Calculated properties

[PW91] Ta2In3 [P4/m]: average DOS within approximately ±0.2 eV of the Fermi level = 0.567 states/eV per atom
[PBEsol] CdI2, 2D slab, biaxial in-plane strain ε = +1.6%: ⟨d_NN⟩ = 2.991 Å, thickness between the outermost atoms = 3.351 Å, smallest first-neighbour distance of iodine = 2.991 Å, longest I bond length in the first coordination shell = 2.991 Å
[PBEsol] FeNiP2Br2 [Pm], at 9 GPa: longest Ni bond length in the first coordination shell = 2.412 Å, volume change = -8.590 %
[r2SCAN] TaMoTe4, 2D slab: work function Φ = 5.10 eV
[EAM (force field)] W2Mo [I4/mmm]: volume = 15.9 A^3/atom
[r2SCAN] Ti3SiO8 [C2/m] (remark: doubtful): conduction-band effective mass = 0.96 m0
[PBEsol] MgHf2O5 [Cmcm], ε_[001] = +2.25%, uniaxial: longest Mg bond length in the first coordination shell = 2.305 Å, average transverse strain = -0.451 %
[PBEsol] Mg4SeTe3 [P-4m2], biaxial ε_∥ = +1.5%, (100) plane: volume = 31.9 A^3/atom
[LDA] PtVSi [P63/mmc], +1.5% biaxial strain in the (0001) plane: average DOS within approximately ±0.2 eV of the Fermi level = 1.095 states/eV per atom, spin polarisation of the electronic states near the Fermi level = 2.46 %, maximum site-projected spin moment = 0.154 Bohr magnetons
[optB86b-vdW] TiCrN2 [P4/mmm]: average DOS within approximately ±0.2 eV of the Fermi level = 0.365 states/eV per atom, mean carrier speed at the Fermi energy = 5.145 10⁵ m/s, spin polarisation of the electronic states near the Fermi level = -9.08 %, maximum site-projected spin moment = 2.352 Bohr magnetons
[HSE06@PBE] BaMoS4 [I41/a]: computed minimum vertical band gap = 1.965 eV
[rSCAN] Mg2PtPd [Fm-3m], ε_[111] = +1%, uniaxial: volume = 15.6 A^3/atom